First-principles data

Q: What does HSE06 give for Be2Sm2SiO7 (P-421m) (remark: 4f moments left out)?
A: The net spin moment is 0.00 Bohr magnetons per atom.

Q: What does r2SCAN give for NbHgRbF6 (F-43m)?
A: The net spin moment is 0.00 Bohr magnetons per atom.